First-principles data

Compound & Method & Remark & Refractive index at 1550 nm \\
\hline
glassy Ge–Te–Se (23 at.% Ge, 30 at.% Te and 47 at.% Se) & r2SCAN with HSE06's shift & a learned potential made the glass & 2.910 \\
glassy As–Sb–Te–Se (28 at.% As, 23 at.% Sb, 24 at.% Te and 25 at.% Se) & r2SCAN with HSE06's shift & a learned potential made the glass & 3.880 \\